DFT results

| compound | space group | case | theory | remark | result |
|---|---|---|---|---|---|
| intermetallic CsRbTlBi | - | (010) film, thickness t ≈ 9 Å (ordered-cell indices) | rev-vdW-DF2 | - | work function 2.62 eV |
| tantalum iron germanide (TaFeGe) | P-62m, No. 189 | (10-10) facet, film 5.4 angstroms in thickness | GGA-PBEsol | - | density of states within about 0.2 eV of the Fermi level 0.786 states/eV per atom; spin polarisation near the Fermi level -20.71 %; largest spin moment on one atom 2.184 μB |
| HfNb3CN2 | C2, No. 5 | Si substituting for C, 1/5 substitution | r2SCAN+SOC | - | density of states within about 0.4 eV of the Fermi level 0.395 states/eV per atom |
| TiMnRhSn | F-43m | Fe substituting for Mn, 1 in 8 | r²SCAN | doubtful: the cells may be in different spin or electronic states, so their differences needn't come from the stated change | lattice constant a 6.329 Å; mean distance from the doped site to its 8 nearest neighbours 2.683 Å; change in volume per atom 7.770 % |
| scandium nickel silicide (ScNiSi3) | Cmmm, No. 65 | neutral Sc self-interstitial, 50-site supercell | r²SCAN | - | largest shift of a host atom 0.413 Å |
| NbW2Mo8 | C2/m | (001) surface, 11.9 Å film | GGA-PBEsol | - | computed band gap 0.00 eV |
| CsAg3Se2 | C2/m | (100) surface, 15.2 Å film | GGA-PBEsol | - | ionization potential 3.76 eV |
| CoNi4Pd | P4/mmm | - | r²SCAN | - | lattice constant a 2.536 Å; lattice constant c 10.61 Å; density 9.739 g/cm³; mean distance to the nearest neighbour 2.476 Å; mean distance from Ni to its 12 nearest neighbours 2.516 Å |
| intermetallic V3Mo2Ru | Cmmm, No. 65 | (010) facet, film 6.4 angstroms in thickness | r²SCAN | - | mean distance to the nearest neighbour 2.557 Å; distance between the film's outermost nuclei 4.301 Å; shortest distance between two atoms 2.529 Å |
| zirconium sulfide (Zr2S3) | C2/m, No. 12 | (010) facet, film 21.4 angstroms in thickness | r²SCAN | - | density of states within about 0.2 eV of the Fermi level 0.368 states/eV per atom |
| La4IrO7 | C2/m | Ba substituting for La (8-fold site), 1 in 12 | r2SCAN+SOC | - | density of states within about 0.4 eV of the Fermi level 0.264 states/eV per atom |
| WTi2Si2C5 | R3m | - | DFT-LDA | - | density of states within about 0.4 eV of the Fermi level 0.289 states/eV per atom |
| intermetallic Y2PtCu4Ga3 | P-4m2, No. 115 | La substituting for Y, 1/8 substitution | GGA-PBEsol | - | density of states within about 0.4 eV of the Fermi level 0.530 states/eV per atom |
| intermetallic Pt2In3 | P-3m1, No. 164 | Ga substituting for Pt, 1/12 substitution | r²SCAN | - | lattice constant a 4.602 Å; lattice constant c 5.548 Å; mean distance from the doped site to its 11 nearest neighbours 2.935 Å; change in volume per atom 1.155 % |
| intermetallic Mg2Pd5Al | Pbam, No. 55 | - | r2SCAN+SOC | - | density of states within about 0.4 eV of the Fermi level 0.227 states/eV per atom |
| intermetallic Ti5NbRu6 | Immm, No. 71 | neutral Ti vacancy defect (site 2 of 3), 24-site supercell | HSE | - | density of states within about 0.4 eV of the Fermi level 0.211 states/eV per atom |